Computed values

Compound, Space group, Case, Method, Result, observed
Cu5Te2F, "P1, triclinic", -, r²SCAN+rVV10, density 7.15 g/cm3; ΔE vs. competing phases 28 meV per atom; E_coh 3.69 eV per atom; density of states at the Fermi level 0.20 per eV per atom, -
AlZr3N5, Pnma, -, DFT (r2SCAN), density 5.35 g/cm3; ΔE vs. competing phases 60 meV per atom; E_coh 6.66 eV per atom, -
Mg5Se3, "P3, trigonal", -, r²SCAN+rVV10, density 3.49 g/cm3; ΔE vs. competing phases 49 meV per atom; E_coh 3.20 eV per atom; density of states at the Fermi level 0.11 per eV per atom, -
Cu2HfRuS5, "C2, monoclinic", -, r²SCAN+rVV10, density 5.89 g/cm3; ΔE vs. competing phases 131 meV per atom; E_coh 4.91 eV per atom; density of states at the Fermi level 0.50 per eV per atom, -
Co2CuGe2, "Pmma, orthorhombic", -, DFT (r2SCAN), density 8.62 g/cm3; E_coh 4.28 eV per atom; density of states at the Fermi level 0.409 per eV per atom, -
NiAuB, "Cmcm, orthorhombic", -, DFT (r2SCAN), density 13.26 g/cm3; ΔE vs. competing phases 7 meV per atom; E_coh 4.91 eV per atom; density of states at the Fermi level 0.27 per eV per atom, -
NaBaB11C, "P4mm, tetragonal", -, r²SCAN+rVV10, density 3.35 g/cm3; E_coh 6.07 eV per atom, -
ZrV2S5, P-1, -, r²SCAN+rVV10, density 3.88 g/cm3; ΔE vs. competing phases 22 meV per atom; E_coh 5.34 eV per atom; density of states at the Fermi level 0.16 per eV per atom, -
ZrSe4, "P4/nbm, tetragonal", -, r²SCAN+rVV10, density 5.65 g/cm3; ΔE vs. competing phases 74 meV per atom; E_coh 4.28 eV per atom, -
HfO2 (hafnium dioxide), "P-31m, trigonal", -, DFT (r2SCAN), density 9.44 g/cm3; E_coh 7.67 eV per atom, "HfO2 (phase not stated): cohesive energy 7.815 eV per atom (heats of formation); HfO2 (tetragonal, P42/nmc): density 10 g/cm³ (high-temperature form)"
B (elemental boron), "C2, monoclinic", no spin, DFT (r2SCAN), density 2.53 g/cm3; E_coh 5.80 eV per atom; density of states at the Fermi level 0.122 per eV per atom, "B (phase not stated): cohesive energy 565 kJ/mol (enthalpy of atomization); B (α-rhombohedral, R-3m): density 2.46 g/cm³ (293 K)"
BaSr2Ti2VN6, P21/m, -, DFT-PBEsol, density 5.21 g/cm3; ΔE vs. competing phases 77 meV per atom; density of states at the Fermi level 0.17 per eV per atom, -
NiHf2N2, I4/mmm, -, DFT (r2SCAN), density 12.62 g/cm3; E_coh 6.95 eV per atom; density of states at the Fermi level 0.332 per eV per atom, -
Zn2S3, "Pna2_1, orthorhombic", -, r²SCAN+rVV10, density 3.82 g/cm3; ΔE vs. competing phases 212 meV per atom; E_coh 3.09 eV per atom, -
ZnAl2S4 (zinc aluminum sulfide), "R3, rhombohedral", -, DFT (r2SCAN), density 2.18 g/cm3; E_coh 3.93 eV per atom, "ZnAl2S4 (wurtzite, P63mc): density 2.65 g/cm³ (experimental density)"
ilmenite-type magnesium metastannate, -, -, DFT (r2SCAN), density 5.62 g/cm3; ΔE vs. competing phases 9 meV per atom; E_coh 5.01 eV per atom, -